Calculated properties

| Crystal | Symmetry | System | Functional | Result |
|---|---|---|---|---|
| SiS2 | P4_2/nmc | substitutional phosphorus impurity at the sulfur site (P_{S}) | the study of a defect (r²SCAN+rVV10, against HSE06's band edges) | defect formation enthalpy at mid-gap EF under the growth conditions most favourable to the defect 0.89 eV |
| CuHgBeAlTe4 | Pc | hydrogen interstitial defect (H_{i}) | the study of a defect (r²SCAN+rVV10, against HSE06's band edges) | defect formation enthalpy at mid-gap EF under the growth conditions most favourable to the defect 1.52 eV |
| fergusonite YNbO4 | - | cobalt interstitial defect (Co_{i}) | the study of a defect (r²SCAN, against HSE06's band edges) | defect formation enthalpy at mid-gap EF under the growth conditions most favourable to the defect 1.30 eV; formation energy of interstitial Co at mid-gap, referenced to elemental Co 1.30 eV |
| Tm3YS6 | R3 | substitutional calcium impurity at the thulium site (Ca_{Tm}) | the study of a defect (r²SCAN, against HSE06's band edges) | defect formation enthalpy at mid-gap EF under the growth conditions most favourable to the defect 0.16 eV |
| rhombohedral BiAlO3 | - | chlorine interstitial defect (Cl_{i}) | the study of a defect (r²SCAN, against HSE06's band edges) | defect formation enthalpy at mid-gap EF under the growth conditions most favourable to the defect 7.66 eV; formation energy of interstitial Cl at mid-gap, referenced to elemental Cl 5.91 eV |
| Tl3PbAl7S13 | R3c | substitutional phosphorus impurity at the sulfur site (P_{S}) | the study of a defect (r²SCAN, against HSE06's band edges, with one trapped carrier's self-interaction removed) | defect formation enthalpy at mid-gap EF under the growth conditions most favourable to the defect 0.43 eV |
| Cd3Sb2I6 | P-3m1 | interstitial H | the study of a defect (r²SCAN+rVV10, against HSE06's band edges) | defect formation enthalpy at mid-gap EF under the growth conditions most favourable to the defect 1.69 eV |
| Ba3SrC6 | P1 | substitutional nitrogen impurity at the carbon site (N_{C}) | the study of a defect (r²SCAN+rVV10, against HSE06's band edges) | defect formation enthalpy at mid-gap EF under the growth conditions most favourable to the defect -0.21 eV |